First-principles data

| Compound | Space group | Case | Theory | Remark | Result | observed |
|---|---|---|---|---|---|---|
| PtLa4SeTeS | Imma, orthorhombic | - | DFT-r2SCAN | - | mean nearest-neighbour (NN) distance of tellurium for a coordination number of 6 3.090 angstrom | - |
| Y-Au-Zn-Ga compound Y2AuZn3Ga4 | C222, orthorhombic | point defect Cd_{Ga} (site 1 of 3), 1/12 substitution | DFT-HSE06 | - | DOS near E_F (about ±0.4 eV) 0.284 states/eV per atom | - |
| rhodium niobium oxide (RhNbO4) | P2/c, monoclinic | (001) face, t_film = 7.7 Å | HISS | doubtful: it includes the strain energy of another functional's geometry | surface formation energy 1.72 J/m^2 | - |
| Ti-V-Mo compound TiVMo6 | P4/mmm, tetragonal | point defect Sn_{V}, 1/4 substitution | rev-vdW-DF2 | doubtful: it includes the strain energy of another functional's geometry | energy of substitution 1.84 eV | - |
| platinum telluride (Pt3Te2) | R32, rhombohedral | (10-11) face, t_film = 14.1 Å | r²SCAN+SOC | - | calculated bandgap 0.00 eV | - |
| L12 Pd3Ti | - | point defect Au_{Ti}, 1/8 substitution | DFT-PBEsol | doubtful | DOS near E_F (about ±0.4 eV) 0.446 states/eV per atom | - |
| Ca-Au-In compound CaAuIn | Pnma, orthorhombic | point defect Pb_{In}, x_Pb = 25% | DFT-PBEsol | - | DOS near E_F (about ±0.4 eV) 0.458 states/eV per atom | - |
| Au4Ag3In2 | - | (001) film, about 8 Å thick (on the ordered crystal's own axes), with Ni for the outermost Ag | DFT (LDA) | - | calculated bandgap 0.00 eV | - |
| D019 Ir3W | P63/mmc, hexagonal | point defect Rh_{Ir}, 1/18 substitution | rev-vdW-DF2 | - | DOS near E_F (about ±0.4 eV) 0.584 states/eV per atom | - |
| Sc-Pd-Ag-In compound Sc4Pd2AgIn | R-3m, rhombohedral | - | SevenNet-l3i5 (machine-learned potential) | - | ΔH_f -0.61 eV/atom | - |
| cadmium bromide (CdBr2) | P63mc, hexagonal | free-standing 2D crystal, thickness of 4 layers | mTASK | - | calculated direct gap E_g,dir 5.210 eV | bulk CdBr2 (R-3m): band gap 4.5 eV |
| Ti-V compound TiV3 | P4/nmm, tetragonal | (100) face, t_film = 8.9 Å | DFT-PBEsol | - | E_vac − E_F 3.67 eV | - |
| CrAgCuCs2Te4 | Cm, monoclinic | - | DFT-HSE06 | - | DOS near E_F (about ±0.4 eV) 0.294 states/eV per atom; DOS spin polarization near E_F 15.23 %; highest spin magnetic moment among all atomic sites 3.498 μB; mixing energy relative to Cs2Cu2CrTe4 and Cs2Ag2CrTe4 in the C2/m structure 9.589 meV atom⁻¹ | - |
| Al-Pt-Pd compound AlPtPd2 | C2/m, monoclinic | - | DFT-PBEsol | - | V/N 14.3 Å^3/atom | - |
| Ir-Pt-Al compound Ir3PtAl4 | P4/mmm, tetragonal | neutral point defect Al_{Pt}, supercell size: 32 atoms | DFT-r2SCAN | - | average outward movement of the atoms coordinating the defect site 0.036 angstrom; maximum atomic displacement in the host lattice 0.108 angstrom | - |
| barium strontium sulfide (Ba7SrS8) | P-6m2, hexagonal | - | DFT (LDA) | - | calculated bandgap 1.89 eV | - |
| SnBe2SiSb3As | P1, triclinic | - | DFT-r2SCAN | - | CBM effective mass 0.26 m_0 | - |
| Pd-Ag-Cu-In compound Pd2AgCuIn | R3m, rhombohedral | - | DFT-PBEsol | - | DOS near E_F (about ±0.4 eV) 0.522 states/eV per atom | - |
| SnGe9Si6 | R3m, rhombohedral | neutral point defect Vac_{Ge} (site 7 of 9), relative to the pure elements, supercell of 48 atoms | DFT (LDA) | doubtful: it includes the strain energy of another functional's geometry | formation energy E_f 2.45 eV | - |
| magnesium cadmium zinc telluride (Mg3Cd2ZnTe6) | P-4m2, tetragonal | point defect Bi_{Te} (site 2 of 3), 1/24 substitution | DFT-r2SCAN | doubtful | total magnetization of the cell 1 μB; highest spin magnetic moment among all atomic sites 0.325 μB | - |
| Mg-Pt-Pd compound MgPtPd4 | Cmmm, orthorhombic | (010) face, t_film = 5.8 Å | DFT-HSE06 | - | E_vac − E_F 5.02 eV | - |
| niobium ruthenium silicide (Nb2RuSi2) | C2/m, monoclinic | neutral point defect Vac_{Si}, supercell size: 30 atoms | DFT-r2SCAN | - | calculated electronic gap between occupied and empty levels 0.000 eV | - |
| MgCdZn2Se4 | Pmm2 | neutral Se interstitial, 32-atom cell, from the pure elements | DFT-r2SCAN | - | formation energy E_f 1.60 eV | - |
| Ba-Mg-Au-Ag compound BaMgAuAg | R3m, rhombohedral | - | rMS-RPBEl | - | DOS near E_F (about ±0.4 eV) 0.481 states/eV per atom | - |